Simulation summary

* Rh2MnGa (space group Fm-3m): DFT-r2SCAN shear modulus G 95 GPa, E 246 GPa
* (110)-oriented Cu2AlBSe4 surface (space group I-4): r²SCAN+rVV10 surface energy γ 0.96 J/m^2
* Mg2AlAsN4 (space group Pmn2_1): DFT-HSE06 E_form -0.77 eV per atom
* Ca4Ni3(CN)2C (space group C2/m), phosphorus interstitial defect: DFT-r2SCAN Eb of one added P atom -0.13 eV, relaxation volume Ω_rel of an interstitial phosphorus atom 12.1 Å^3, ΔM_tot of the cell on adding one P atom 0.00 μB
* La2CrO6 (space group C2/c): DFT-HSE06 net spin moment 0.00 μB per atom
* SnGeO4 (space group Cmmm), bromine interstitial defect: r²SCAN, against HSE06's band edges donor ionization energy 0.42 eV, acceptor ionisation energy (EA − EV) 2.57 eV, depth of the deepest CTL from the closest band edge 1.42 eV
* YPt2Au3 (space group Imm2): DFT-r2SCAN mean atomic volume 18.6 A^3/atom
* Mg5SeS4 (space group I4/mmm): DFT-r2SCAN B0 76 GPa
* hcp aluminum (space group P6_3/mmc): DFT-r2SCAN B0 89 GPa; vs measured: Al (Fm-3m): bulk modulus 75 GPa (293 K)
* Pt15Sc16SbO56 (space group R-3m): DFT-r2SCAN crystal density 8.02 g/cm^3, ΔE vs. competing phases 23 meV/atom, crystal binding energy relative to isolated atoms 5.70 eV per atom, density of states at the Fermi level 0.11 per eV per atom
* Ba2Mg5Pb3 (space group Ibam): DFT-r2SCAN energy cost of the most favourable interchange of two atoms of different species 0.51 eV
* Ti3Bi (space group Cmcm): DFT-r2SCAN highest magnetic moment on any atom 0.78 μB, Js 0.00 T, modulus of the electron spin polarization P(EF) 0.00 %, energy advantage of parallel spin alignment over the best alternative arrangement -31 meV per magnetic atom
* CdSnSbP (space group Cc), germanium-on-antimony substitution: the study of a defect (r²SCAN+rVV10, against HSE06's band edges) defect formation energy E_f (EF at midgap, most favorable chemical potentials) 0.68 eV
* LiSrYS3 (space group Pnma): DFT-r2SCAN B0 52 GPa
* BiMn16Si15O48 (space group P1): r²SCAN+U B0 90 GPa
* (100)-oriented Y2Ta3Ge4 surface (space group P2_1/c): DFT-r2SCAN r2SCAN-calculated energy of nondissociative adsorption of H2O -1.02 eV
* (001)-oriented Cu3Au4 surface (space group I4/mmm): RPBE (remark: on (001), next to Au) RPBE energy barrier for dissociative chemisorption of H2(g) 1.17 eV, DFT-RPBE transition state energy for dissociative chemisorption of H2 1.17 eV, RPBE dissociative adsorption energy of H2 (adjacent fragments) 0.62 eV
* (102)-oriented ErZnAsO surface (space group P4/nmm): DFT-r2SCAN (remark: 4f levels left out) ionization energy 3.88 eV
* TbCu3Te3 (space group Pnnm): DFT-r2SCAN shear modulus G 33 GPa, E 82 GPa
* Hg3TiO2F6 (space group R-3m), (0001) surface: HSE06, as a correction to r²SCAN+rVV10 IP (HSE06, most stable facet) 8.04 eV, E_vac − EC (HSE06) 5.44 eV
* HfCo2Si2 (space group I4/mmm): DFT-r2SCAN B0 207 GPa
* Zn16GeSi7O32 (space group Cm), (22-1) surface: DFT-r2SCAN surface energy γ 0.88 J/m^2
* ScOsSi (space group Pnma): DFT-r2SCAN E_form -0.83 eV per atom
* antiperovskite Mg3AsN, neutral nitrogen vacancy, N-rich: DFT-r2SCAN formation energy 4.38 eV